Computed values

Q: What does r2SCAN+rVV10 give for HfMo4Se10 in P-3m1, no. 164?
A: The average DOS within approximately ±0.4 eV of the Fermi level is 0.538 states/eV per atom.

Task: estimate the GAM result for Ti3NbAl2Ru6 in C2/m, no. 12.
Answer: average DOS within approximately ±0.4 eV of the Fermi level 0.449 states/eV per atom and mixing enthalpy with respect to P4/mmm TiNbRu2 and P4/mmm TiAlRu2 -57.26 meV atom⁻¹

Task: estimate the LDA result for Lu6Pb3O2 in I4/mmm, no. 139 (with the lattice vectors of La6Pb3O2) (remark: doubtful: a control may not isolate what it is meant to, or may not be quite as described).
Answer: average DOS within approximately ±0.4 eV of the Fermi level 0.550 states/eV per atom

Task: estimate the LDA (VWN) result for Hf3Rh2Cu in P4/mmm, no. 123.
Answer: average DOS within approximately ±0.4 eV of the Fermi level 0.776 states/eV per atom

Task: estimate the rSCAN result for Nb4TeS7 in P3m1, no. 156.
Answer: average DOS within approximately ±0.4 eV of the Fermi level 0.522 states/eV per atom

Task: estimate the LDA result for Ti2BiSb3 in Fmm2.
Answer: average DOS within approximately ±0.4 eV of the Fermi level 0.458 states/eV per atom

Q: What does HSE06 give for Ti6MoWCo4 in I4/mmm, no. 139?
A: The average DOS within approximately ±0.4 eV of the Fermi level is 0.569 states/eV per atom.

Task: estimate the vdW-DF3-opt2 result for Au3Sn6BiSb2 in C2/m, no. 12.
Answer: average DOS within approximately ±0.4 eV of the Fermi level 0.477 states/eV per atom

Task: estimate the r2SCAN result for AlB2-type TaB2 in P6/mmm, no. 191.
Answer: average DOS within approximately ±0.4 eV of the Fermi level 0.321 states/eV per atom, direction-averaged ωp 9.326 eV, Drude plasma frequency for light polarized in the basal plane 9.195 eV, intraband plasma energy for polarisation parallel to the c axis 9.582 eV, ⟨ρλ⟩ (orientational average) 5.763 10⁻¹⁶ Ω m² and basal-plane ρλ 5.849 10⁻¹⁶ Ω m²

Task: estimate the BEEF-vdW result for La3P2Se in C2/m, no. 12.
Answer: average DOS within approximately ±0.4 eV of the Fermi level 0.365 states/eV per atom

Task: estimate the PBEsol result for Mo6As5P in P-62m, no. 189.
Answer: average DOS within approximately ±0.4 eV of the Fermi level 0.450 states/eV per atom

Q: What does HSE06 give for BaAg3Pb in Fmm2?
A: The average DOS within approximately ±0.4 eV of the Fermi level is 0.374 states/eV per atom.

Q: What does r2SCAN give for ZnHfSb in P4/nmm, no. 129?
A: The average DOS within approximately ±0.4 eV of the Fermi level is 0.351 states/eV per atom and the ω_max(Γ) of the simulation cell is 189.7 cm⁻¹.

Q: What does PBEsol give for FeBe3 in P4/mmm, no. 123 (uniaxial strain ε = +0.8% along [110]) (remark: not the ground state)?
A: The average DOS within approximately ±0.4 eV of the Fermi level is 0.533 states/eV per atom, the ω_max(Γ) of the simulation cell is 599.8 cm⁻¹, the maximum local spin moment is 1.029 Bohr magnetons, the E(ε) − E(0) is 0.518 meV atom⁻¹ and the σ_uniaxial (tensile > 0) is 2.004 GPa.

Task: estimate the HSE06 result for CaNiAgSi2 in F222, no. 22.
Answer: average DOS within approximately ±0.4 eV of the Fermi level 0.382 states/eV per atom

Q: What does r2SCAN-L give for Ag2PdPt5 in Amm2, no. 38?
A: The average DOS within approximately ±0.4 eV of the Fermi level is 1.094 states/eV per atom and the mixing enthalpy with respect to Amm2 Ag3Pt5 and Amm2 Pd3Pt5 is -8.561 meV atom⁻¹.